DFT results

calcium sulfide CaS [No. 139], neutral hydrogen at an interstitial site, 32-atom simulation cell, -1.5% equibiaxial strain parallel to (001) | DFT (PBE) | largest displacement of a host atom 0.069 Å
ordered Sn₀.₂₅Si₀.₇₅C [No. 215], neutral tin self-interstitial, 32 atoms per supercell | DFT (PBE) | largest displacement of a host atom 1.758 Å
silver cadmium oxide Ag₂CdO₄ [No. 141], neutral hydrogen at an interstitial site, 28 atoms per supercell | DFT (PBE) | largest displacement of a host atom 0.377 Å
Si₄GeC₃ [No. 215], neutral silicon self-interstitial, 32 atoms per supercell | DFT (PBE) | largest displacement of a host atom 1.559 Å
alpha-AlCuCl₄, neutral copper self-interstitial, 24 atoms per supercell | DFT (r2SCAN) | largest displacement of a host atom 0.846 Å
barium titanium tantalum oxide Ba₂TiTaO₆ [No. 123], neutral titanium self-interstitial, 30 atoms per supercell | DFT (PBE) | largest displacement of a host atom 0.455 Å
alpha-GaF₃, neutral copper at an interstitial site, 32 atoms per supercell | DFT (PBE) | largest displacement of a host atom 0.140 Å
δ′-NbN, neutral nitrogen self-interstitial, 36 atoms per supercell | DFT (PBE) | largest displacement of a host atom 0.653 Å
MgZnSi2N4 [P21], neutral N vacancy (site 4 of 4), 32-atom cell | DFT (PBEsol) | largest displacement of a host atom 0.141 Å
beta-Li₃PO₄ [No. 31], neutral lithium self-interstitial, 32 atoms per supercell | DFT (PBE) | largest displacement of a host atom 1.540 Å
Zr₂CS MAX phase [No. 194], neutral hydrogen at an interstitial site, 32 atoms per supercell | DFT (PBEsol) | largest displacement of a host atom 0.180 Å
ordered Mg₀.₂₅Hg₀.₂₅Zn₀.₅S [No. 156], neutral copper at an interstitial site, 32 atoms per supercell | DFT (PBE) | largest displacement of a host atom 0.144 Å
r-BN, neutral oxygen at an interstitial site, 50 atoms per supercell | r²SCAN+rVV10 | largest displacement of a host atom 0.235 Å
Al3NPSb [Cm], neutral P interstitial, 36-atom cell | DFT (r2SCAN) | largest displacement of a host atom 1.073 Å
moncheite (PtTe₂), neutral platinum self-interstitial, 27 atoms per supercell | DFT (PBEsol) | largest displacement of a host atom 0.185 Å
Ti₆SeS₅ [No. 187], neutral nitrogen at an interstitial site, 36 atoms per supercell | DFT (PBEsol) | largest displacement of a host atom 0.512 Å